Simulation summary

InGaZnO4 [P2/m], N on O's site next to a vacancy of O, Ga and Zn ordered in rows, charge 0, spin 1/2, on the O site with 2 Ga and 2 Zn at a mean 1.99 Å and the O site with 2 Ga and 2 Zn at a mean 2.03 Å, about C1 symmetry, nucleus: In with 6 O at 2.15 to 2.23 Å, 3.64 Å from the atom with the most spin by DFT-HSE06 (remark: this charge is never the stable one; the isotropic part lacks core polarization) -> ¹¹⁵In HFC tensor principal value closest to zero 76.9 MHz, indium-115 hyperfine tensor eigenvalue with the second-largest absolute value 77.3 MHz, ¹¹⁵In hyperfine A-tensor eigenvalue with the largest absolute value 83.5 MHz
bixbyite In2O3, Mg_In center, charge +1, spin 1, on the In site with 6 O at a mean 2.19 Å, about C1 symmetry, nucleus: In with 5 O at 2.09 to 2.20 Å, 3.7 Å from the atom with the most spin by DFT-HSE06 (remark: a lower, rearranged state exists; the isotropic part lacks core polarization) -> ¹¹⁵In HFC tensor principal value closest to zero -83.1 MHz, indium-115 hyperfine tensor eigenvalue with the second-largest absolute value -84.5 MHz, ¹¹⁵In hyperfine A-tensor eigenvalue with the largest absolute value -85.4 MHz